DFT results

1. Au2ZnGeTe2Se2 [P1, #1]: PET-MAD-S 1.6 (machine-learned potential) formation energy -0.22 eV/atom
2. Rb2SnZn2Te4 [C2/m, #12]: PBEsol+U (remark: doubtful) electron effective mass 0.40 m_e
3. RuIn3 [P42/mnm, #136]: r2SCAN (remark: without LO-TO splitting) highest zone-center phonon 246 cm-1
4. Ti4IrAg [P4/mmm, #123], at 2 gigapascals: r2SCAN density of states within about 0.2 eV of the Fermi level 0.490 states/eV per atom
5. Li5Ag [P-62m, #189]: LDA formation energy -0.10 eV/atom
6. D019 Fe3Sn [P63/mmc], +3.6% shear strain between [11-20] and [0001]: PBEsol+DMFT largest lasting moment of a d shell in the paramagnet 1.911 μB, largest instantaneous moment of a d shell 2.394 μB
7. CaSnO3 [R-3], -3% uniaxial strain along [11-20]: rigid-ion Morse (force field) energy relative to the unstrained cell 6.592 meV/atom, uniaxial stress, positive in tension -5.115 GPa
8. A15 iron [Pm-3n, #223], (001) in-plane biaxial strain of +1.2%: PBEsol+SOC (remark: doubtful: the result may owe much to the strain of another method's geometry) largest spin moment on one atom 2.403 μB [measured: unstrained Fe (γ (fcc)): ordered moment = 0.7 μB (for Fe, precipitates in fcc copper, 1.5-4.6 K, neutron diffraction)]
9. TiMoSi [P-62m, #189]: r2SCAN formation energy -0.61 eV/atom
10. orthorhombic silicon disulfide [Ibam, #72], +1.5% [100] uniaxial strain: LDA (remark: doubtful: it relaxed to a cell whose proportions differ from the given one's by over 8%) energy relative to the unstrained cell 0.059 meV/atom, uniaxial stress, positive in tension 0.076 GPa
11. Sc4Ru [I4/m]: HSE06 density of states within about 0.2 eV of the Fermi level 0.624 states/eV per atom
12. HgCd2SSe2 [P3m1]: PBEsol+D3 volume 27.0 Å³/atom
13. BaCa3Se4 [Cmmm, #65]: r2SCAN (remark: without LO-TO splitting) highest zone-center phonon 228 cm-1
14. Mg2GeSiAs4 [I-4], on the lattice of Mg2SnSiAs4: HSE06 lowest optical phonon at the zone centre (negative if imaginary) 86.43 cm⁻¹
15. HfSnGe2O8 [C2/m, #12]: PBEsol hole mass (harmonic mean over directions) 1.518 m_e, shear modulus (Hill average) 109.0 GPa, Young's modulus (Hill average) 280.5 GPa, Poisson's ratio (Hill average) 0.286, longitudinal speed of sound in a polycrystal 7.084 km/s
16. Ca2Co2AgAuGe4 [C222]: LDA (remark: not the ground state) magnetic moment 0.18 μB/atom
17. CoPt3O6 [Cmmm, #65], at 2 gigapascals: r2SCAN+rVV10 (remark: not the ground state) magnetic moment 0.30 μB/atom
18. orthorhombic perovskite lanthanum gallate, (001) in-plane biaxial strain of +1.5%: HSE06 calculated smallest direct gap 5.427 eV [measured: unstrained LaGaO3 (orthorhombic perovskite, Pnma): band gap = 4.4 eV]
19. MoIrGe [F-43m, #216]: vdW-DF3-opt2 formation energy -0.08 eV/atom
20. Ruddlesden-Popper strontium orthotitanate, applied [110]–[001] shear of +3.6%: r2SCAN mean distance to the nearest neighbour 2.109 Å, shortest distance from Sr to its first shell of neighbours 2.480 Å, longest distance from Sr to its first shell of neighbours 2.776 Å
21. BeZn3Te4 [I-42m, #121], (001) in-plane biaxial strain of +1%: PBEsol lowest optical phonon at the zone centre (negative if imaginary) 60.12 cm⁻¹, mean electronic relative permittivity 8.647, long-wavelength refractive index (mean over directions) 2.941, birefringence (extraordinary less ordinary index) -0.036
22. PdFeOTe [P4/nmm, #129]: HSE06 (remark: doubtful: it relaxed to a cell whose proportions differ from the given one's by over 8%) density of states within about 0.2 eV of the Fermi level 0.277 states/eV per atom, spin polarisation near the Fermi level -1.32 %, shear modulus (Hill average) 24.87 GPa, Young's modulus (Hill average) 67.04 GPa, elastic constant C11 161.2 GPa, elastic constant C12 118.8 GPa
23. Li4ZnCuAl2 [Cmmm, #65]: HSE06 density of states within about 0.2 eV of the Fermi level 0.257 states/eV per atom
24. Cs3KH4 [Cmmm]: PET-OMat-S (machine-learned potential) bulk modulus 9 GPa